First-principles data

m-HfO2(-111) + 0.8 HBr nm⁻² (added to the bare surface), recoil ejection of HfBr from the surface, collective outward surface-normal recoil of 22.89 eV on HfBr with its co-shared ligands, 6 Hf-O and 2 Br-Hf substrate bonds, Hf 2.03 Å below the highest atom, 1.31 nm² cell, 0 K, one trajectory, ejecta = kicked atoms and ligands that came along, less those that separated / r²SCAN molecular dynamics / highest inward force on the departing fragment: 6.47 eV/Å / rise of the departing fragment at the greatest force: 0.71 Å